compound  space group  system  method  remark  work function [eV]  observed
(110) orthorhombic intermetallic SrCd2 surface  Imma, No. 74  8.5 Å slab  WC  -  2.43  -
Sr2Ni3  -  (110) film, about 9 Å thick, with Ba for the outermost Sr  DFT-r2SCAN  -  2.34  -
(010) orthorhombic intermetallic BaZn2Al5 surface  Immm, No. 71  11.0 Å slab  r²SCAN+SOC  -  4.00  -
(110) tetragonal intermetallic Ti3FeIr2 surface  P4/mmm, No. 123  4.1 Å slab  DFT-r2SCAN  -  4.21  -
(0001) hexagonal intermetallic Au3Ag surface  P6_3/mmc, No. 194  4.8 Å slab  DFT-r2SCAN  doubtful  5.23  -
Mg2ZnSi  -  (010) film, about 8 Å thick (on the ordered crystal's own axes), with Ca for the outermost Mg  DFT-HSE06  -  3.08  -
cesium platinum oxide Cs4PtO4  -  (010)-oriented slab, about 13 Å thick, orientation given in the ordered crystal's axes, with selenium in place of the outermost oxygen  TM  -  3.76  -
(10-10) hexagonal lanthanum cobalt gallium germanide La3CoGa3Ge2 surface  P-62m, No. 189  6.2 Å slab  DFT-r2SCAN  -  2.94  -
CoSe2 (cobalt diselenide)  -  (100)-oriented slab, thickness of about 9 Å, with substitution of the outermost Se by Te  DFT-r2SCAN  -  4.75  -
(100) tetragonal thallium copper fluoride TlCuF3 surface  I4/mcm, No. 140  8.9 Å slab  HSE12s  -  6.42  -
(110) tetragonal intermetallic Pt5Ag surface  P4/mmm, No. 123  5.9 Å slab  MS-PBEl  -  5.36  -
intermetallic Pd3AuSn  -  (001)-oriented slab, with a thickness of about 9 Å, orientation given in the ordered crystal's own axes  DFT-PBEsol  -  5.00  -
(110) orthorhombic hafnium zirconium tantalum silicide Hf2ZrTaSi2 surface  Fmm2, No. 42  8.9 Å slab  r²SCAN+SOC  -  3.64  -
(110) rock-salt gallium(III) nitride surface  -  13.4 Å slab  PBEsol+D3(BJ)  -  4.76  GaN (P63mc): work function 4.1 eV
(10-10) trigonal intermetallic Ba2Rh surface  P-3m1, No. 164  15.4 Å slab  DFT-PBEsol  -  2.03  -
(001) orthorhombic intermetallic HfZr5In6 surface  Immm, No. 71  6.6 Å slab  DFT-HSE06  -  3.96  -